First-principles data

Crystal & Space group & Method & Result \\
\hline
SrAuSn2 & P21/m & r²SCAN & bulk modulus 55 GPa \\
NaCu₂AsS₄ & I-42m & r²SCAN & electron effective mass m* 0.61 mₑ \\
Zr₂Pd₉Sb & P4/mmm & r²SCAN & interband contribution to ε_2 at 0.5 eV 25; interband contribution to ε_2 at 0.75 eV 37; interband contribution to ε_2 at 1 eV 29; interband contribution to ε_2 at 1.25 eV 32; interband contribution to ε_2 at 1.5 eV 34; interband contribution to ε_2 at 2 eV 31 \\
Mg₂GaVO₆ & R3 & r²SCAN & 4s orbital population per Ga atom (occupied states) 0.5; gallium 4s band centre (filled states only, valence band top at zero) -5.42 eV; 4p orbital population per Ga atom (occupied states) 0.8; gallium 4p band centre (filled states only, valence band top at zero) -3.52 eV; 3d orbital population per V atom (occupied states) 2.8; vanadium 3d band centre (filled states only, valence band top at zero) -3.51 eV \\
Cs₃Tm(PO₄)₂ & P-3m1 & r²SCAN & EFG V_zz (P) -1.74 ×10²¹ V/m²; P quadrupolar asymmetry parameter η_Q 0.00 \\
Sr₂CaSnTe₄ & P2/m & r2SCAN+rVV10 & cell volume per atom 34.7 A^3/atom \\
In₂Ga₈Al & P4/mmm & r²SCAN & 5s orbital population per In atom (occupied states) 1.2; DOS-weighted average of E − E_F over occupied In 5s states -4.49 eV; 5p orbital population per In atom (occupied states) 1.6; DOS-weighted average of E − E_F over occupied In 5p states -3.82 eV; 4s orbital population per Ga atom (occupied states) 1.2; DOS-weighted average of E − E_F over occupied Ga 4s states -5.67 eV \\
As₄S₅ (tetraarsenic pentasulfide) & P2₁/m & r2SCAN+rVV10 & computed E_g (direct) 2.22 eV \\
Mg₅Zn₃ & Cmmm & r²SCAN & product of resistivity and electron mean free path along the least favourable axis 10.6 ×10⁻¹⁶ Ω m² \\
Cr₄SnSe₈ & F-43m & HSE & computed bandgap 0.00 eV \\
cubic Laves phase GdIr₂ & - & r²SCAN & interband contribution to ε_2 at 0.5 eV 80; interband contribution to ε_2 at 0.75 eV 72; interband contribution to ε_2 at 1 eV 60; interband contribution to ε_2 at 1.25 eV 53; interband contribution to ε_2 at 1.5 eV 41; interband contribution to ε_2 at 2 eV 35 \\
bcc beryllium & - & r²SCAN & average volume of beryllium atoms by Bader partitioning 7.2 Å^3 \\
Y4Ru2Au & R-3m & r²SCAN & width of the energy range where the principal components of Re ε differ in sign 0.00 eV; average imaginary part of the interband relative permittivity (800–2500 nm) 37 \\
VFe₃Pt₄ & Pmma & r²SCAN & E_form -0.42 eV/atom \\
Mg5Al7O16 & P2/m & r²SCAN & cell volume per atom 9.6 A^3/atom \\
Fe(H₂PO₄)₃ & R-3c & r2SCAN+U & B/G 2.30; longitudinal wave velocity 5.44 km s⁻¹; shear wave velocity 2.85 km s⁻¹; Debye-averaged speed of sound 3.19 km s⁻¹; Debye temperature 412 K; theoretical minimum κ_L 1.2 W/m·K \\